First-principles data

first intermediate in the aqueous cleavage of the Ge-Ge bond of Ge(GeH3)(OH)2-GeH3 (a cluster model of germanium) by HF2⁻, 6 further explicit waters, etchant at 1 mol/L, associative path; at this point: adduct by ωB97M-V/SMD//B3LYP-D4 -> Ge-Ge Wiberg bond order (bond to the leaving group) 0.94, intrinsic atomic orbital charge on the central Ge 0.91 e, intrinsic atomic orbital charge on the leaving Ge 0.28 e, Ge-F Wiberg bond order (new bond) 0.24